Calculated properties

Task: estimate the r2SCAN+rVV10 result for UOIBr₂ (C2/m, #12).
Answer: nearest neighbours (U–O) 2.16 Å, nearest neighbours (U–Br) 2.64 Å and nearest neighbours (U–I) 2.87 Å

Q: What does r2SCAN+U give for Fr3MoF7 (P4/mbm)?
A: The nearest neighbours (Mo–F) is 1.94 Å and the nearest neighbours (Fr–F) is 3.04 Å.

Task: estimate the r²SCAN result for Sc₄PTe₂Se (P2/m, #10).
Answer: nearest neighbours (Sc–P) 2.58 Å, nearest neighbours (Sc–Se) 2.72 Å and nearest neighbours (Sc–Te) 2.93 Å

Task: estimate the r²SCAN result for Sr₄RhGa (C2/c, #15).
Answer: nearest neighbours (Sr–Rh) 3.14 Å and nearest neighbours (Sr–Ga) 3.36 Å

Task: estimate the r²SCAN result for Mn3Pd12Al (P4/mmm).
Answer: nearest neighbours (Pd–Al) 2.72 Å, nearest neighbours (Pd–Pd) 2.72 Å and nearest neighbours (Mn–Pd) 2.76 Å

Q: What does r2SCAN+rVV10 give for YSbTe (I4/mmm, #139)?
A: The nearest neighbours (Sb–Sb) is 3.00 Å and the nearest neighbours (Y–Te) is 3.14 Å.

Q: What does r²SCAN give for Sc₂Nb₃Si₃ (Amm2, #38)?
A: The nearest neighbours (Nb–Si) is 2.65 Å, the nearest neighbours (Sc–Si) is 2.66 Å and the nearest neighbours (Nb–Nb) is 2.67 Å.

Q: What does r²SCAN give for BaCuAlP₂ (Cmme, #67)?
A: The nearest neighbours (Cu–P) is 2.19 Å, the nearest neighbours (Al–P) is 2.40 Å and the nearest neighbours (Ba–P) is 3.30 Å.

Task: estimate the r²SCAN result for LaPdCu (C2/m).
Answer: nearest neighbours (Cu–Cu) 2.47 Å, nearest neighbours (Pd–Cu) 2.58 Å and nearest neighbours (La–Pd) 3.06 Å

Q: What does r2SCAN+U give for BiCuIrO₆ (Pc, #7)?
A: The nearest neighbours (Ir–O) is 1.89 Å, the nearest neighbours (Cu–O) is 1.95 Å and the nearest neighbours (Bi–O) is 2.10 Å.

Task: estimate the r²SCAN result for RhPt7 (Fm-3m).
Answer: nearest neighbours (Pt–Pt) 2.78 Å and nearest neighbours (Rh–Pt) 2.78 Å

Task: estimate the r2SCAN+rVV10 result for C₉H₁₀O₃ (P2₁, #4).
Answer: nearest neighbours (H–O) 1.00 Å, nearest neighbours (C–H) 1.08 Å and nearest neighbours (C–O) 1.23 Å

Q: What does r2SCAN+U+rVV10 give for Tl2MnBr3Cl (Immm)?
A: The nearest neighbours (Mn–Cl) is 2.47 Å, the nearest neighbours (Mn–Br) is 2.62 Å and the nearest neighbours (Tl–Br) is 3.22 Å.

Task: estimate the r2SCAN+U result for LiMnPO₄ (Pnma, #62).
Answer: nearest neighbours (P–O) 1.52 Å, nearest neighbours (Li–O) 2.09 Å and nearest neighbours (Mn–O) 2.13 Å

Task: estimate the r²SCAN result for Nb₄InAlC₂ (P-6m2, #187).
Answer: nearest neighbours (Nb–C) 2.18 Å, nearest neighbours (Nb–Al) 2.88 Å and nearest neighbours (Nb–In) 3.04 Å

Task: estimate the r²SCAN result for Y₃Ni₄Zn₂ (C2/m, #12).
Answer: nearest neighbours (Ni–Zn) 2.42 Å and nearest neighbours (Y–Ni) 2.74 Å

Q: What does r²SCAN give for Zn₉Ga₂Al (P4/mmm, #123)?
A: The nearest neighbours (Zn–Al) is 2.75 Å, the nearest neighbours (Zn–Zn) is 2.75 Å and the nearest neighbours (Zn–Ga) is 2.77 Å.

Q: What does r2SCAN+U give for Na₂PuSnCl₈ (P2/m, #10)?
A: The nearest neighbours (Sn–Cl) is 2.57 Å, the nearest neighbours (Pu–Cl) is 2.66 Å and the nearest neighbours (Na–Cl) is 2.74 Å.

Q: What does r²SCAN give for RbRa₂AtO₆ (R-3, #148)?
A: The nearest neighbours (At–O) is 2.00 Å, the nearest neighbours (Rb–O) is 2.69 Å and the nearest neighbours (Ra–O) is 2.79 Å.

Task: estimate the r2SCAN+U result for Mn₃O₂F₄ (P2₁/c, #14).
Answer: nearest neighbours (Mn–O) 1.89 Å and nearest neighbours (Mn–F) 1.99 Å

Task: estimate the r2SCAN+U+rVV10 result for MnInF₃ (P-1, #2).
Answer: nearest neighbours (Mn–F) 2.08 Å and nearest neighbours (In–F) 2.35 Å

Task: estimate the r²SCAN result for Mg₄NiPt₁₅ (P4/mmm, #123).
Answer: nearest neighbours (Ni–Pt) 2.72 Å, nearest neighbours (Pt–Pt) 2.72 Å and nearest neighbours (Mg–Pt) 2.77 Å

Q: What does r²SCAN give for Ti5Bi (Cmmm)?
A: The nearest neighbours (Ti–Ti) is 2.82 Å and the nearest neighbours (Ti–Bi) is 2.90 Å.

Task: estimate the r²SCAN result for HfRh₆Ge₃P (P-6m2, #187).
Answer: nearest neighbours (Rh–P) 2.36 Å, nearest neighbours (Rh–Ge) 2.39 Å and nearest neighbours (Hf–Ge) 3.02 Å